Calculated properties

r2SCAN+rVV10 gives Ag2MgSiSe4 (#82) a density of 4.90 g/cm3, a ΔE vs. competing phases of 33 meV/atom and an E_coh of 3.57 eV/atom.